Computed values

Task: estimate the HSE06 result for LuBiO4 [P2/c] (remark: doubtful).
Answer: frequency of the lowest Γ-point optical mode (negative values denote imaginary frequencies) 35.91 cm^-1